First-principles data

r2SCAN run on ordered Sn0.125Ge0.25Si0.625 [P3m1, trigonal], -1.6% isotropic strain within the (0001) plane finished: computed bandgap = 0.00 eV
PBEsol run on Co5Pd3 [C2/m, monoclinic], under uniaxial strain of -1.5% in the [010] direction finished: maximum distance from Pd to its first-shell neighbors = 2.670 Å, average lateral strain = 0.433 %
PBEsol run on HfV2TiO8 [Cmm2, orthorhombic], with the lattice vectors of HfNb2TiO8 finished: mean density of states in a window of roughly ±0.4 eV centred on E_F = 0.405 states/eV per atom, spin polarization around the Fermi energy = 95.64 %, maximum local spin moment = 0.990 μ_B
PBEsol run on Cs3Rb [Fm-3m], +2% biaxial strain in the (111) plane, other dimensions held finished: mean density of states in a window of roughly ±0.2 eV centred on E_F = 1.078 states/eV per atom, Fermi velocity averaged over the Fermi surface = 4.514 10⁵ m/s, elastic strain energy = 1.428 meV/atom, half-trace of the in-plane stress tensor (compression negative) = 0.105 GPa